Simulation summary

When Sc2CoZn3 (R-3m) is calculated with r²SCAN, the volume-specific absorption cross-section σ_abs/V of a small sphere in H₂O (400–700 nm) is 20 μm²/μm³ and the volume-specific absorption cross-section σ_abs/V of a small sphere in H₂O (700–1350 nm) is 5.5 μm²/μm³.
When anti-ThCr2Si2-type BiDy2O2 is calculated with r²SCAN, the volume-specific absorption cross-section σ_abs/V of a small sphere in H₂O (400–700 nm) is 28 μm²/μm³ and the volume-specific absorption cross-section σ_abs/V of a small sphere in H₂O (700–1350 nm) is 2.8 μm²/μm³.
We ran r²SCAN on BaAgAl (P21/c) and found that its volume-specific absorption cross-section σ_abs/V of a small sphere in H₂O (400–700 nm) is 26 μm²/μm³ and its volume-specific absorption cross-section σ_abs/V of a small sphere in H₂O (700–1350 nm) is 5.9 μm²/μm³.
When Pt5Ti4Sc (P4/mmm, No. 123) is calculated with r²SCAN, the volume-specific absorption cross-section σ_abs/V of a small sphere in H₂O (400–700 nm) is 16 μm²/μm³ and the volume-specific absorption cross-section σ_abs/V of a small sphere in H₂O (700–1350 nm) is 4.8 μm²/μm³.
When Rh2MnY (Fm-3m, No. 225) is calculated with r²SCAN, the volume-specific absorption cross-section σ_abs/V of a small sphere in H₂O (400–700 nm) is 17 μm²/μm³ and the volume-specific absorption cross-section σ_abs/V of a small sphere in H₂O (700–1350 nm) is 4.8 μm²/μm³.
When SnAg5Se6 (C2/m, No. 12) is calculated with r²SCAN, the volume-specific absorption cross-section σ_abs/V of a small sphere in H₂O (400–700 nm) is 22 μm²/μm³ and the volume-specific absorption cross-section σ_abs/V of a small sphere in H₂O (700–1350 nm) is 9.4 μm²/μm³.
When A15 OsMo3 is calculated with r²SCAN, the volume-specific absorption cross-section σ_abs/V of a small sphere in H₂O (400–700 nm) is 8.9 μm²/μm³ and the volume-specific absorption cross-section σ_abs/V of a small sphere in H₂O (700–1350 nm) is 2.6 μm²/μm³.
We ran r²SCAN on Sn2InMg5 (Immm, No. 71) and found that its volume-specific absorption cross-section σ_abs/V of a small sphere in H₂O (400–700 nm) is 8.8 μm²/μm³ and its volume-specific absorption cross-section σ_abs/V of a small sphere in H₂O (700–1350 nm) is 3.1 μm²/μm³.
We ran r2SCAN+rVV10 on Ca5Sb3O (I4/mcm, No. 140) and found that its volume-specific absorption cross-section σ_abs/V of a small sphere in H₂O (400–700 nm) is 6.4 μm²/μm³ and its volume-specific absorption cross-section σ_abs/V of a small sphere in H₂O (700–1350 nm) is 2.9 μm²/μm³.
When AlZn4La2Si3 (P-4m2, No. 115) is calculated with r²SCAN, the volume-specific absorption cross-section σ_abs/V of a small sphere in H₂O (400–700 nm) is 12 μm²/μm³ and the volume-specific absorption cross-section σ_abs/V of a small sphere in H₂O (700–1350 nm) is 4.7 μm²/μm³.
When PdBa2Ge2 (C2/m, No. 12) is calculated with r²SCAN, the volume-specific absorption cross-section σ_abs/V of a small sphere in H₂O (400–700 nm) is 20 μm²/μm³ and the volume-specific absorption cross-section σ_abs/V of a small sphere in H₂O (700–1350 nm) is 7.2 μm²/μm³.
When Al2Pd8Ta (Immm, No. 71) is calculated with r²SCAN, the volume-specific absorption cross-section σ_abs/V of a small sphere in H₂O (400–700 nm) is 10 μm²/μm³ and the volume-specific absorption cross-section σ_abs/V of a small sphere in H₂O (700–1350 nm) is 4.5 μm²/μm³.
We ran r²SCAN on CaLaAu10 (Pmmm) and found that its volume-specific absorption cross-section σ_abs/V of a small sphere in H₂O (400–700 nm) is 27 μm²/μm³ and its volume-specific absorption cross-section σ_abs/V of a small sphere in H₂O (700–1350 nm) is 5.3 μm²/μm³.
When NaCl-type gadolinium arsenide is calculated with r2SCAN+rVV10, the volume-specific absorption cross-section σ_abs/V of a small sphere in H₂O (400–700 nm) is 12 μm²/μm³ and the volume-specific absorption cross-section σ_abs/V of a small sphere in H₂O (700–1350 nm) is 4.5 μm²/μm³.
When BaPdP2 (Cmcm) is calculated with r²SCAN, the volume-specific absorption cross-section σ_abs/V of a small sphere in H₂O (400–700 nm) is 25 μm²/μm³ and the volume-specific absorption cross-section σ_abs/V of a small sphere in H₂O (700–1350 nm) is 6.9 μm²/μm³.
We ran r²SCAN on Y4Ir7Ge6 (Im-3m) and found that its volume-specific absorption cross-section σ_abs/V of a small sphere in H₂O (400–700 nm) is 8.1 μm²/μm³ and its volume-specific absorption cross-section σ_abs/V of a small sphere in H₂O (700–1350 nm) is 2.8 μm²/μm³.